First-principles data

Formula; Space group; Theory; Remark; Maximum zone-center phonon frequency (no LO-TO splitting) [cm^-1]
FeNiSe2; P-3m1; GGA-PBE; without LO-TO splitting; 210
Zr2SSe3; Cm; MACE-MPA-0+D3(BJ) (machine-learned potential); without LO-TO splitting; 294
FeCu3; P4/mmm; EAM (force field); without LO-TO splitting; 277
CoPdSi2; P21; MACE-MPA-0 (machine-learned potential); without LO-TO splitting; 363